Simulation summary

Ga3Al5N7As (Cm), Zn substituting for Ga (site 1 of 3), 1 in 6
functional: r²SCAN
lattice constant a: 21.90 Å
lattice constant b: 3.178 Å
lattice constant c: 5.640 Å
mean distance from the doped site to its 4 nearest neighbours: 2.083 Å
change in volume per atom: -0.681 %

hexagonal Zr5In (P-62m), Hf substitutional on Zr (next to 2 In and 10 Zr), site fraction 1/30
functional: r²SCAN
lattice constant a: 5.544 Å
lattice constant c: 5.179 Å
mean distance from the doped site to its 12 nearest neighbours: 3.183 Å
change in volume per atom: -0.150 %

monoclinic GaIn3N3As (Pm)
functional: r2SCAN+rVV10
lattice constant a: 5.902 Å
lattice constant b: 3.549 Å
lattice constant c: 6.452 Å
density: 6.532 g/cm³
mean distance to the nearest neighbour: 2.129 Å
mean distance from Ga to its 3 nearest neighbours: 2.019 Å

Sb4P3Se (Pm)
functional: GGA-PBEsol
lattice constant a: 7.001 Å
lattice constant b: 3.824 Å
lattice constant c: 7.206 Å
density: 5.908 g/cm³
mean distance to the nearest neighbour: 2.670 Å
mean distance from Sb to its 6 nearest neighbours: 2.864 Å

Ti2SnN (P63/mmc), As substituting for Sn, 1 in 8
functional: r²SCAN
lattice constant a: 3.155 Å
lattice constant c: 13.26 Å
mean distance from the doped site to its 12 nearest neighbours: 3.003 Å
change in volume per atom: -1.248 %

tetragonal MgZr12Al3 (P4/mmm), In substitutional on Al (site 2 of 2), site fraction 1/6
functional: r²SCAN
lattice constant a: 4.416 Å
lattice constant c: 17.62 Å
mean distance from the doped site to its 12 nearest neighbours: 3.140 Å
change in volume per atom: 0.796 %

tetragonal HfTiZnGa (I-4m2)
functional: r²SCAN
lattice constant a: 4.143 Å
lattice constant c: 7.737 Å

orthorhombic La2AgCu3As4 (C222), Ge substitutional on As (site 2 of 3), site fraction 1/12
functional: r²SCAN
lattice constant a: 6.230 Å
lattice constant b: 6.197 Å
lattice constant c: 9.976 Å
mean distance from the doped site to its 4 nearest neighbours: 2.473 Å
change in volume per atom: -0.366 %